With DFT-HSE06, we obtain for Cl adsorbed on free-standing monolayer 1T-SnS2 (remark: such values missed their lab check) a (+/-) defect level above the top of the valence band of 1.65 eV, a (+/-) defect level below the bottom of the conduction band of 0.87 eV and a charge-state transition energy E(+1/-1) on the absolute vacuum scale of -5.79 eV.